First-principles data

Mg₂Si (Fm3̄m), Sn substituting for Si, 1 in 16 by optB88-vdW (remark: doubtful: it includes the strain energy of another functional's geometry) => energy of substitution 0.1 eV
Ac3O4I (P4/mmm), Se substituting for I, 1 in 4 by PET-OMat-S (machine-learned potential) => energy of substitution 1.1 eV